Computed values

We ran HISS on P on O's site in β-Ga2O3 in C2/m (on the O site with 3 Ga neighbours at a mean 1.91 Å, net spin 1 μB at charge 0 and 0 μB at charge -1) (remark: one charge is never the lowest (negative U); the host also self-traps holes; such values missed their lab check) and found that its PL FWHM (0 K, hole capture, initial charge -1) is 0.51 eV.
We ran DD-r²SCAN on substitutional cobalt on the tin site in cassiterite (SnO<sub>2</sub>) (total magnetic moment 1 μB for q = 0 and 2 μB for q = -1, metastable configuration at q = -1) (remark: a lower electronic state was found; such values missed their lab check) and found that its emission linewidth at 0 K for electron capture by the 0 charge state is 0.59 eV and its PL FWHM (0 K, hole capture, initial charge -1) is 0.49 eV.